First-principles data

Compound  Space group  System  Method  Result
Y4Pd7Pt8  P4/m  -  r²SCAN  formation energy -0.76 eV/atom
hexagonal Tl₃Hf₄Zr₂N₄  P6̄m2  -  r²SCAN  magnetic moment 0.00 μB/atom
Cd2SbBr2  P21/c  -  r2SCAN+D4  calculated least direct gap 1.25 eV
NiZr2Te4  C2/m  no spin  r²SCAN  formation energy -0.90 eV/atom
tetragonal Pt₂ZnAl  I4/mmm  -  r²SCAN  density 14.11 g/cm³; energy above competing phases 27 meV/atom; cohesive energy 4.96 eV/atom; states at Fermi level 0.20 per eV per atom
tetragonal ThTe₄ (110) surface  P4/nbm  -  r²SCAN  surface energy 0.15 J/m2
monoclinic Co₅Pt₄Ga₃  C2/m  -  r²SCAN  largest atomic moment 1.85 μB; magnetisation 0.61 T; size of the spin polarisation at Fermi level 54 %; lead of parallel spins over the best other order 17 meV per magnetic atom
tetragonal MoFe₃Pt₄  P4/mmm  -  r²SCAN  calculated band gap 0.00 eV